First-principles data

- amorphous GaZnO_x (Ga/Zn = 1/5), Zn atom (bonded to 4 O at 1.91 to 2.04 Å), defect-free, quenched sample 5: HSE06 on r2SCAN geometries (remark: such values missed their lab check; a learned potential made the glass; the sign means little, as η is near 1) QCC C_Q for Zn-67 20.1 MHz
- amorphous indium gallium zinc oxide with an atomic ratio of In:Ga:Zn = 5:1:6, O atom (neighbours Ga at 1.91 Å (which has 3 O), In at 2.10 Å (5 O), In at 2.20 Å (5 O); 3.1 Å from the defect) at an O vacancy with one H 2.0 Å away (charge -1; as H on metal; the missing O was bonded to 1 In, 1 Ga and 1 Zn; the metals nearest to the vacant site are Zn at 1.6 Å, Ga at 1.7 Å, In at 2.3 Å, Zn at 3.4 Å and In at 3.4 Å): LAK on r2SCAN geometries (remark: such values missed their lab check; a learned potential made the glass; it may ionize in a larger cell; metals trap two of the electrons, and in HSE06 such forms are almost never as stable as charge +1) oxygen-17 quadrupolar coupling C_Q -3.76 MHz, asymmetry parameter η of the electric field gradient tensor 0.76
- aminated monoclinic HfO2(001), with 3.8 bridging NH2 and 3.8 bridging OH per nm², surface Hf atom (bonded to 6 O, and to O of the adsorbate; 1.6 Å below the adsorbate-free surface's top heavy atom) beside reacted CoCp(CO)2 (turned into C7H7CoNO2 (with NH2 from the slab, on Hf)), coverage 0.95 per nm²: HSE06 ΔSCF on r2SCAN+rVV10 geometries (remark: its lab check passed, but had no case like this; the surface is metastable, as it has a lower form; other products may be lower; less sure, as electrons probably drifted into a level that the hole pulls down; less sure for a transition metal in a compound) Hf 4f7/2 relative binding energy (substrate line set to zero) 0.06 eV
- a single Cr adatom on Ta(110): RPBE (remark: the same calculation in r2SCAN+rVV10 missed its lab check on barriers) adatom migration barrier for hopping in the most favorable direction 0.289 eV
- aqueous reaction of the OH⁻ ion with Sn(OH)3-NHSn(OH)3 (a model cluster for the oxidised surface of tin nitride) that breaks the Sn–N bond, 3 further explicit waters, etchant at 1 mol/L, hydrolysis: r2SCAN-D4/SMD//B3LYP-D4 (remark: this method missed its lab check; includes the metal's uptake of water; the metal may hold too few waters; forms with a further bridge, which can be much lower, were left out) Gibbs free energy of the reactant complex relative to the separated reactants at 25 °C -171.1 kJ/mol, transition-state Gibbs energy with respect to the separated reactants (Sn–N scission, 25 °C) -106.3 kJ/mol, Gibbs free energy of the product complex relative to the separated reactants at 25 °C -171.2 kJ/mol
- amorphous InZnO_x (In/Zn = 1/1), Zn atom (bonded to 4 O; 2.70 Å from the defect) at interstitial H (charge -1; as H on metal; nearest metals Zn at 1.6 Å, In at 2.0 Å, In at 2.7 Å, Zn at 2.7 Å and Zn at 2.8 Å): HSE06 on r2SCAN geometries (remark: such values missed their lab check; a learned potential made the glass; usually not the lowest form at this charge; includes a lasting rearrangement of the glass) QCC C_Q for Zn-67 33.3 MHz
- HfZrO4 [Pc], Mg on Hf's site next to Ti on Hf's site, an ordered alloy, in its lowest form at each charge: DFT-HSE06 (remark: the pair may not be bound; the supercell may bias an open shell's anisotropy; not checked against measurements) strain derivative of the defect formation energy, dE_f/dε, for biaxial tension in the (001) plane, q = -3, E_F at the VBM -16 meV/%, linear coefficient of E_f(ε) for uniaxial stress in the [100] direction, ε > 0 in tension, charge state -3, ε_F at the VBM 52 meV/%
- the gas-phase dissociative electron attachment e⁻ + Ti(OMe)3(OSiMe3) → Ti(OMe)3⁻ + OSiMe3: r2SCAN-D4//ωB97X-D3(BJ) (remark: not checked against measurements) thermodynamic threshold energy at 0 K 4.93 eV